| Crystal | Symmetry | Functional | Lattice thermal conductivity in its best direction at 300 K by the Boltzmann equation in r2SCAN [W/(m K)] |
|---|---|---|---|
| CeOBr$_2$ | P6$_3$/mmc, No. 194 | r²SCAN+rVV10 | 4.56 |
| HfZrO4 | P21/c | r2SCAN meta-GGA | 17.10 |
| Ga$_2$Cu$_2$TeS$_3$ | C2, No. 5 | r2SCAN meta-GGA | 8.58 |
| La$_2$Ba$_2$O$_5$ | Pnma, No. 62 | r2SCAN meta-GGA | 1.23 |
| SnBeCu$_2$Te$_4$ | I-4, No. 82 | r²SCAN+rVV10 | 9.84 |
| Ag2GaBS4 | I-4 | r2SCAN meta-GGA | 1.01 |
| lithium aluminum telluride | I-42d, No. 122 | r2SCAN meta-GGA | 8.56 |
| ZrSc$_2$O$_5$ | Cmcm, No. 63 | r2SCAN meta-GGA | 14.49 |
| Zn$_4$Se$_3$S | R3m, No. 160 | r²SCAN+rVV10 | 16.91 |
| SnBeAg$_2$Se$_4$ | I-42m, No. 121 | r2SCAN meta-GGA | 1.18 |
| BiSbTe$_3$ | P2/m, No. 10 | r²SCAN+rVV10 | 1.87 |
| Hg2Mo2O7 | P-1 | r2SCAN meta-GGA | 3.41 |